{"formula": "Ti6Ga2N", "sg": "P4/mmm", "case": "Si substituting for Ga, 1 in 8", "xc": "PBEsol", "electronic density of states near the Fermi level (within about 0.4 eV) [states/eV per atom]": 1.040}
{"formula": "Ga3LaMg9", "sg": "P-1, triclinic", "case": "silver incorporated on the magnesium sublattice (AgMg) (12-fold site), on 1 of 18 sublattice sites", "xc": "HSE06", "electronic density of states near the Fermi level (within about 0.4 eV) [states/eV per atom]": 0.324}
{"formula": "Ga3In3AsSb5", "sg": "Cm, monoclinic", "case": "neutral arsenic on the gallium site (AsGa) (next to 1 As and 3 Sb), 36 atoms per supercell", "xc": "HSE06", "electronic density of states near the Fermi level (within about 0.4 eV) [states/eV per atom]": 0.061}
{"formula": "In2Ag9Sr3", "sg": "C2/m, monoclinic", "case": "magnesium incorporated on the indium sublattice (MgIn), on 1 of 4 sublattice sites", "xc": "PBEsol", "electronic density of states near the Fermi level (within about 0.4 eV) [states/eV per atom]": 0.422}
{"formula": "Al5Ni2Rh2Ir", "sg": "R3m, rhombohedral", "xc": "BLYP", "electronic density of states near the Fermi level (within about 0.4 eV) [states/eV per atom]": 0.409}
{"formula": "Ga7Cu5Sc", "sg": "C2, monoclinic", "xc": "HSE06", "electronic density of states near the Fermi level (within about 0.4 eV) [states/eV per atom]": 0.215}
{"formula": "Bi2Pt3Se2", "sg": "I213, cubic", "xc": "HISS", "electronic density of states near the Fermi level (within about 0.4 eV) [states/eV per atom]": 0.176}
{"formula": "B3NPAs", "sg": "Cm, monoclinic", "xc": "r2SCAN+rVV10", "electronic density of states near the Fermi level (within about 0.4 eV) [states/eV per atom]": 0.066}
{"formula": "Ta2LaGe2C", "sg": "P4/mmm, tetragonal", "xc": "PBEsol", "electronic density of states near the Fermi level (within about 0.4 eV) [states/eV per atom]": 0.544}
{"formula": "Pt3Ta2S2Se8", "sg": "P-1, triclinic", "case": "antimony incorporated on the tantalum sublattice (SbTa), on 1 of 4 sublattice sites", "xc": "HSE06+D3(BJ)", "electronic density of states near the Fermi level (within about 0.4 eV) [states/eV per atom]": 0.104}
{"formula": "CuPdBaSb2", "sg": "P4/nmm, tetragonal", "case": "neutral carbon interstitial (C_i), 30 atoms per supercell", "xc": "HSEsol", "electronic density of states near the Fermi level (within about 0.4 eV) [states/eV per atom]": 0.337}
{"formula": "GaAgMgBa", "sg": "R3m, rhombohedral", "case": "neutral magnesium on the silver site (MgAg), 32 atoms per supercell", "xc": "r²SCAN", "electronic density of states near the Fermi level (within about 0.4 eV) [states/eV per atom]": 0.595}
{"formula": "Ga6NiCe", "sg": "P4/mmm, tetragonal", "xc": "HSE06", "remark": "doubtful: a missing or small moment may come from starting with too little spin, or none", "electronic density of states near the Fermi level (within about 0.4 eV) [states/eV per atom]": 0.562}
{"formula": "VTi2Hf2N5", "sg": "R-3m, rhombohedral", "xc": "rVV10", "electronic density of states near the Fermi level (within about 0.4 eV) [states/eV per atom]": 0.509}
{"formula": "TaPt", "sg": "P4/nmm", "case": "neutral Pt-on-Ta antisite, 32-atom cell", "xc": "TM", "electronic density of states near the Fermi level (within about 0.4 eV) [states/eV per atom]": 0.593}
{"formula": "Co9WNbTi", "sg": "Amm2, orthorhombic", "case": "aluminum incorporated on the cobalt sublattice (AlCo) (next to 8 Co, 2 Nb and 2 W), on 1 of 18 sublattice sites", "xc": "MS1", "electronic density of states near the Fermi level (within about 0.4 eV) [states/eV per atom]": 0.595}